First-principles data

formula & symmetry & system & method & result \\
\hline
Ga₅P₃As₂ & C2, No. 5 & [010]–[001] shear strain: +1.12% & DFT-r2SCAN & strain energy Es 0.569 meV per atom; shear stress 0.763 GPa \\
Cd₃Zn₃SeTe₅ & P3m1, No. 156 & - & Stillinger-Weber (force field) & lowest optical phonon frequency at Γ (imaginary shown as negative) 27.26 1/cm \\
C12H8N2Te4 & P-1 & +2% biaxial strain in the (001) plane & r2SCAN+rVV10 & density of electronic states g(E) within roughly 0.4 eV on either side of the Fermi level 0.084 states/eV per atom; strain energy Es 0.581 meV per atom; average in-plane stress (tensile positive) 0.399 GPa \\
Y₅Ge₃ (yttrium germanide) & P6₃/mcm, No. 193 & under an applied pressure of 6 GPa & DFT (LDA) & density of electronic states g(E) within roughly 0.4 eV on either side of the Fermi level 0.630 states/eV per atom \\